Within HSE06 (relaxed in HSE06), N on O's site in amorphous Ga2O3 (remark: a learned potential made the glass; not checked against measurements, and a related check on crystals missed) is found to have an O vacancy filling energy standard deviation across sites (½N₂ as the source, initial charge 0, final charge -1, Fermi energy at the CBM) of 0.48 eV and an O vacancy filling energy standard deviation across sites (½N₂ as the source, initial charge +2, final charge -1, Fermi energy at the CBM) of 0.80 eV. N occupying the oxygen site in amorphous 4:1:1 In-Ga-Zn oxide was studied in hybrid DFT (HSE06) (remark: a learned potential made the glass; not checked against measurements, and a related check on crystals missed; the sites that gave a value needn't be typical), where its O vacancy filling energy standard deviation across sites (½N₂ as the source, initial charge +2, final charge -1, Fermi energy at the CBM) equals 0.58 eV. Within DD-PBE0, substitutional Cl on the O site in amorphous In-Ga-O (In:Ga = 1:1) (remark: a learned potential made the glass; not checked against measurements; the sites that gave a value needn't be typical) is found to have an O vacancy filling energy standard deviation across sites (½Cl₂ as the source, initial charge 0, final charge +1, Fermi energy at the CBM) of 0.56 eV. substitutional N on the O site in amorphous In-Zn-O (In:Zn = 5:1) was studied in HSE06 (relaxed in HSE06) (remark: a learned potential made the glass; not checked against measurements, and a related check on crystals missed; the sites that gave a value needn't be typical), where its O vacancy filling energy standard deviation across sites (½N₂ as the source, initial charge +2, final charge -1, Fermi energy at the CBM) equals 0.54 eV and its O vacancy filling energy standard deviation across sites (½N₂ as the source, initial charge 0, final charge -1, Fermi energy at the CBM) equals 0.74 eV.